Crystal, Space group, System, Theory, Result
β-bismuth tetratitanate, -, "ε = +1% along [010], all other strain components zero", PBEsol, "energy relative to the unstrained cell 1.236 meV/atom; uniaxial stress, positive in tension 3.239 GPa"
rhombohedral MgBi2HfO6, "R3, No. 146", [11-20]–[0001] shear strain: +3%, SevenNet-0 (machine-learned potential), energy relative to the unstrained cell 1.478 meV/atom; shear stress 1.134 GPa
monoclinic In4AsPSb2, "Cm, No. 8", [010]–[100] shear strain: +2.4%, optB88-vdW, energy relative to the unstrained cell 0.843 meV/atom; shear stress 0.402 GPa
YPd2Al3, P6/mmm, "+3% biaxial strain in the (10-10) plane, other dimensions held", PET-OMat-S (machine-learned potential), "energy relative to the unstrained cell 24.94 meV/atom; mean in-plane stress, positive in tension 6.990 GPa"